Calculated properties

Formula  Symmetry  Functional  Remark  net spin moment [Bohr magnetons per atom]
PtHfIrO6  P21/c  r2SCAN+rVV10  -  0.02
SrRu2Te5  P21/c  r²SCAN  -  0.00
Mo2PtCuS6  P-3m1, no. 164  r2SCAN+rVV10  the magnetic order is undecided  0.08
AlGaAg2O4  P2/c, no. 13  r²SCAN  -  0.00
NiYBaO4  Pnma, no. 62  r2SCAN+U  -  0.00
WC-type niobium nitride  P-6m2, no. 187  r²SCAN  -  0.00
PtIn2GeS5  P4/mmm  r2SCAN+rVV10  -  0.00
ZrZn3S5  C2/m, no. 12  r2SCAN+rVV10  -  0.00
Na4MoSe5  P-1  r²SCAN  -  0.00
MoFe3O6  Ia-3, no. 206  HSE06  the magnetic order is undecided  0.20
ReTi5O12  P2/c, no. 13  r2SCAN+U  -  0.00
Ni2InGaO5  P63/mmc  r2SCAN+U  -  0.00
Ta5C3  Pbca  r²SCAN  -  0.00
AuAgSe  C2/m, no. 12  r²SCAN  -  0.00
TaNbOs8  P4/m  r²SCAN  -  0.00
Ni2CoMn3  C2/m, no. 12  r²SCAN  -  0.97